An In atom (neighbours O at 2.05, 2.07, 2.08, 2.10 and 2.30 Å; nearest metal In at 3.39 Å; 5.14 Å from the defect) at an O vacancy (charge +1; the missing O was bonded to 2 In and 1 Ga; nearest metals In at 1.9 Å, In at 2.0 Å, Ga at 2.1 Å, Ga at 2.9 Å and In at 3.5 Å) in amorphous InGaZnO4 of low density (5.24 g/cm³) was studied in r2SCAN meta-GGA (remark: a learned potential made the glass; this form is never the stable one in HSE06), where its l = 0 component of the spin population in the atom's PAW augmentation sphere equals 0.003 electrons, its spin-up minus spin-down p occupancy of the atom's PAW sphere equals 0.002 electrons and its d-projected spin population within the atomic PAW sphere equals 0.001 electrons.
Within LAK on r2SCAN geometries, an In atom (neighbours O at 2.01, 2.11, 2.20, 2.25 and 2.26 Å; nearest metal Zn at 2.96 Å; 2.32 Å from the defect) at an O vacancy (charge +1; the missing O was bonded to 1 In, 1 Ga and 2 Zn; nearest metals Zn at 1.7 Å, Zn at 2.0 Å, In at 2.3 Å, Ga at 2.9 Å and Ga at 3.7 Å) in amorphous In-Ga-Zn oxide (In:Ga:Zn = 1:1:2) (remark: a learned potential made the glass; this form is never the stable one in HSE06) is found to have a l = 0 component of the spin population in the atom's PAW augmentation sphere of 0.001 electrons, a spin-up minus spin-down p occupancy of the atom's PAW sphere of 0.007 electrons and a d-projected spin population within the atomic PAW sphere of 0.008 electrons.
An H atom (neighbours Ga at 1.57 Å (which has 3 O), Zn at 1.96 Å (3 O); nearest O at 2.47 and 2.67 Å; H at 2.12 Å) at an O vacancy holding two H (charge +1; as two H on metals; the missing O was bonded to 2 Ga and 2 Zn; nearest metals Ga at 2.0 Å, Zn at 2.0 Å, Zn at 2.3 Å, Ga at 2.4 Å and Ga at 3.3 Å) in amorphous Ga-Zn oxide (Ga:Zn = 5:1) was studied in HSE06 on r2SCAN geometries (remark: a learned potential made the glass; this form is never the stable one in HSE06), where its l = 0 component of the spin population in the atom's PAW augmentation sphere equals 0.018 electrons.
An In atom (neighbours O at 2.08, 2.14, 2.14, 2.15 and 2.21 Å; nearest metal Zn at 3.12 Å; 4.02 Å from the defect) at an O vacancy (charge +1; the missing O was bonded to 1 Ga and 3 Zn; nearest metals Ga at 1.7 Å, Zn at 1.7 Å, Zn at 2.2 Å, Zn at 2.6 Å and Zn at 2.9 Å) in non-crystalline In–Ga–Zn oxide with [In]:[Ga]:[Zn] = 1:1:4 was studied in HSE06 on r2SCAN geometries (remark: a learned potential made the glass; this form is never the stable one in HSE06), where its l = 0 component of the spin population in the atom's PAW augmentation sphere equals -0.001 electrons, its spin-up minus spin-down p occupancy of the atom's PAW sphere equals -0.001 electrons and its d-projected spin population within the atomic PAW sphere equals 0.001 electrons.
Within HSE06 on r2SCAN geometries, an O atom (neighbours Ga at 1.92 Å (which has 5 O), In at 2.22 Å (6 O), In at 2.32 Å (6 O), In at 2.39 Å (5 O); 2.55 Å from the defect) at interstitial H (charge 0; as H on metal; nearest metals Ga at 1.9 Å, Zn at 2.6 Å, Ga at 2.7 Å, Ga at 2.8 Å and In at 2.9 Å) in non-crystalline In–Ga–Zn oxide with [In]:[Ga]:[Zn] = 2:1:1 (remark: a learned potential made the glass; this form is never the stable one in HSE06) is found to have a l = 0 component of the spin population in the atom's PAW augmentation sphere of 0.001 electrons and a spin-up minus spin-down p occupancy of the atom's PAW sphere of 0.029 electrons.
Within HSE06 on r2SCAN geometries, a Ga atom (neighbours O at 1.85, 1.87 and 1.89 Å; nearest metal In at 2.91 Å; 1.8 Å from the defect) with the most spin in its sphere at an O vacancy (charge +1; the missing O was bonded to 1 In and 2 Ga; nearest metals Ga at 1.8 Å, Ga at 2.0 Å, In at 2.3 Å, In at 3.3 Å and Ga at 3.5 Å) in a-InGaO (In:Ga = 1:2) (remark: a learned potential made the glass; it may ionize in a larger cell; this form is never the stable one in HSE06) is found to have a l = 0 component of the spin population in the atom's PAW augmentation sphere of 0.131 electrons, a spin-up minus spin-down p occupancy of the atom's PAW sphere of 0.098 electrons and a d-projected spin population within the atomic PAW sphere of 0.003 electrons.